Calculated properties

We ran HSE06+SOC on n-type conduction in BaAg$_2$SiTe$_3$Se (P1, no. 1) and found that its maximum S²σ/τ at 300 K is 3.0 ×10¹⁰ W/(m K² s), its maximum S²σ/τ at 600 K is 10 ×10¹⁰ W/(m K² s) and its maximum S²σ/τ at 900 K is 19 ×10¹⁰ W/(m K² s).

When La$_3$ScO$_6$ (R$\bar{3}$, no. 148) is calculated with r2SCAN (remark: without LO-TO splitting), the highest phonon wavenumber at q = 0 (without LO–TO splitting) is 565 cm-1.

We ran r²SCAN+SOC on YAgTe$_2$ (P$\bar{4}$2$_1$m, no. 113) (remark: The undoped crystal's own electrons and holes change the coefficient by 10 μV/K or more up to 10¹⁸ per cm³ at 900 K, and the second set's often at heavier doping and lower temperature too. Those values hang on the gap, and on giving electrons and holes the same relaxation time. r2SCAN usually makes a gap too narrow. HSE06 gives these bands a gap of 1.38 eV) and found that its thermopower S (undoped, T = 600 K) is 144 μV K⁻¹ and its thermopower S (undoped, T = 900 K) is 73 μV K⁻¹.

We ran r2SCAN on RuIn3 (P42/mnm) (at 300 K) and found that its cutoff frequency for 50% of the phonon heat transport is 39 cm-1 and its cutoff frequency for 90% of the phonon heat transport is 131 cm-1.

We ran HSE06 on AgAl$_5$S$_8$ (F$\bar{4}$3m, no. 216) and found that its electronic part of the relative permittivity (ε$_{el}$) is 5.80, its optical index n is 2.41, its double refraction is 0.000, its optical reflectivity at photon energies below E$_g$ is 0.171 and its optical polarizability is 38.1 Å³ per formula unit.

We ran r2SCAN on SrAs$_2$O$_6$ (P$\bar{3}$1m, no. 162) (T = 600 K) and found that its median phonon mean free path for heat conduction is 12 nm, its thermal-conductivity-weighted median phonon group velocity is 3.5 km/s and its κ-weighted median phonon relaxation time is 4.2 ps.

We ran r2SCAN on CuTiF6 (P-1) (at 300 K) and found that its cubic anharmonic force as a percentage of the harmonic force at classical thermal displacements is 20, its percentage share of four-phonon interactions in the scattering of heat-conducting phonons is 14 and its wave-like tunneling share of κ$_L$ in percent is 17.

When β-sodium aluminum dioxide (T = 300 K) is calculated with r2SCAN, the lattice thermal conductivity along the a axis within a single 100 nm grain is 4.8 W/mK, the grain-interior phonon thermal conductivity parallel to b at 100 nm grain size is 6.6 W/mK and the lattice thermal conductivity κ$_L$ of an individual 100 nm crystallite along the c axis is 5.2 W/mK.